Computed values

Crystal  Symmetry  System  Method  Remark  Result
lead titanate  Cmm2  O-site P (2-fold site), (110)-oriented, in-plane biaxial strain of -2.4%, 1 of 24 sites doped  GGA-PBE  -  theoretical largest energy gap near the Fermi level 0.410 eV; theoretical E_LUMO − E_HOMO 0.253 eV
Li2TaNbO6 (11-20)  R-3  7.8-Å-thick slab  WC  doubtful: it includes the strain energy of another functional's geometry  surface formation energy 1.35 J m-2
Li2Mo6P3Cl3  Pm  neutral vacancy on the Mo sublattice (site 2 of 6), 28-site supercell, all Δμ = 0 relative to the elemental phases  PBE+D3(BJ)  -  energy of formation 0.98 eV
NiCuAl5  R3m  -  GGA-PBE  -  D(E) averaged from about 0.4 eV below to about 0.4 eV above EF 0.384 states/eV per atom
ordered Hf0.75Ti0.25C  C2/m  neutral Hf on the Ti site, cell size N_atoms = 32  GGA-PBEsol  -  D(E) averaged from about 0.4 eV below to about 0.4 eV above EF 0.151 states/eV per atom
HfMoSi (001)  Pnma  16.3-Å-thick slab  GGA-PBEsol  -  theoretical energy gap 0.00 eV
eta-AuSn4 (001)  Ccce  9.8-Å-thick slab  GGA-PBEsol  -  theoretical energy gap 0.00 eV
Ta2TiC3 (001)  Immm  14.1-Å-thick slab  r²SCAN  -  electron work function 4.03 eV
PbSiGe2  P3m1  (11-20) surface, 8.3 Å film  GGA-PBE  doubtful: the gap is so narrow that the bands may be crossed or inverted  theoretical energy gap 0.10 eV
ordered Ta0.5Nb0.5N  P-6m2  -  GGA-PBEsol  -  bulk elastic modulus 353 GPa
NaZnAs  P4/nmm  neutral As on the Zn site, +2.25% biaxial strain in the (001) plane, 24-atom supercell  DFT-LDA  doubtful  total magnetic moment per cell 0.378 μB; largest atomic spin magnetic moment 0.055 μB
ordered Ba0.2Sr0.8  R-3m  neutral vacancy on the Sr sublattice (next to 12 Sr), in the strontium-rich limit, using a cell of 35 atoms  SevenNet-l3i5 (machine-learned potential)  -  energy of formation 0.23 eV